DFT results

- NbMoSe2S2 [P3m1, trigonal]: DFT (PBE) (remark: doubtful: it includes the strain energy of another functional's geometry) formation energy per atom -0.84 eV/atom